HSE06@PBE gives the magnesium zinc oxide Mg5ZnO6 (Cmmm) a computed bandgap of 4.74 eV. PBE+D3(BJ) predicts that SiPBr (Ima2) has a computed bandgap of 0.95 eV. DFT-PBE gives Co2RuO4 (Imma) (+2% uniaxial strain along [010], other dimensions held) a computed bandgap of 0.00 eV. LAK predicts that Ge2Si (I4/mmm) has a computed bandgap of 0.00 eV. PBE+rVV10L gives Bi3Te2O (P-3m1) a computed bandgap of 0.00 eV. DFT-HSE06 predicts that the lithium niobium oxide Li2Nb4O11 (C2/m) (pressurized to 12 GPa) has a computed bandgap of 3.99 eV. GW (G₀W₀@PBE) gives Ba2SnTiO6 (Amm2) (+1.5% uniaxial strain along [001]) a computed bandgap of 3.81 eV. HSE06@PBE predicts that B1 aluminum nitride has a computed bandgap of 5.78 eV. In experiments on AlN (phase not stated), the band gap is 6.2 eV (298 K, second group's measurement, ±0.1 eV, optical absorption). DFT-PBEsol predicts that YTaO4 (yttrium tantalate) (P2_1) (shear strain of +3.38% between the [001] and [010] directions) has a computed bandgap of 3.13 eV. When unstrained YTaO4 (phase not stated) is measured, the optical gap is 5.2 eV (luminescence excitation spectrum). B3LYP+D3(BJ)-ATM gives the scandium barium niobium oxide ScBa2NbO6 (P4/mmm) (ε_biax = +4.5% in the (001) plane) a computed bandgap of 2.09 eV. HSE06@PBE gives LuSi2NbO8 (I-4m2) a computed bandgap of 4.97 eV. HSE06+D3(BJ) predicts that TiSiC2 (R3m) (ε = +1.6% along [0001], all other strain components zero) has a computed bandgap of 2.01 eV.